Simulation summary

CaPd$_5$ (space group P6/mmm) by RPBE (remark: not checked against measurements) → λ$_{ep}$ 0.385, λ$_{tr}$ (∥ a) 0.393, λ$_{tr}$ along the c axis 0.442, ω$_{log}$ 10.0 meV